Calculated properties

K3CdZn2F9 (P-3m1)
functional: DFT-r2SCAN
field gradient Vzz (Cd): -1.60 ×10²¹ V/m²
field gradient's asymmetry (Cd): 0.00
field gradient Vzz (Zn): 0.22 ×10²¹ V/m²
field gradient's asymmetry (Zn): 0.00
quadrupole coupling size (Zn): 0.663 MHz
highest NQR line (Zn): 0.199 MHz